{"compound": "CaGa2Se4", "space_group": "I422", "system": "missing Ga atom", "method": "r²SCAN+rVV10 with HSE06 band edges", "trap level Et − Ev (2-/3-) [eV]": 1.68, "trap depth Ec − Et (2-/3-) [eV]": 0.94}
{"compound": "HoCrB4", "space_group": "Pbam", "system": "(010) surface, terminated by 2 B over Ho", "method": "DFT-r2SCAN", "surface energy σ [J m-2]": 3.14}
{"compound": "K2MgH4", "space_group": "I4/mmm", "system": "Mg on the K site", "method": "r²SCAN with HSE06 band edges", "no. of unpaired electrons for defect charge +1": 0.00, "no. of unpaired electrons for defect charge 0": 1, "no. of unpaired electrons for defect charge -1": 0.00}
{"compound": "Fe2VSi", "space_group": "Fm-3m", "system": "(100) surface, terminated by half a layer of VSi over 2 Fe", "method": "DFT-r2SCAN", "E_vac − EF [eV]": 4.09}
{"compound": "Ag4SiO4", "space_group": "P4_2/n", "system": "(110) surface, terminated by Ag over O, from the bulk band edges", "method": "DFT-r2SCAN", "ionization potential (IP) [eV]": 4.75}
{"compound": "LaCu2Si2", "space_group": "I4/mmm", "system": "(103) surface, terminated by Cu over Si", "method": "DFT-r2SCAN", "outward relaxation of surface Cu atoms relative to the slab center [Å]": -0.37}
{"compound": "HfZrO4", "space_group": "Pc", "system": "La–La defect pair (La_Hf–La_Zr), an ordered alloy", "method": "DFT-HSE06", "remark": "the host may rearrange around La_Hf–La_Zr(+2); shallow levels aren't counted", "maximum stable defect charge q [e]": 2}
{"compound": "GaAl3P4", "space_group": "P-43m", "system": "P vacancy, in the growth that favours it most", "method": "r²SCAN with HSE06 band edges", "remark": "further charges may be stable", "ΔEf(q = -3) with the Fermi energy at the VBM [eV]": 10.50}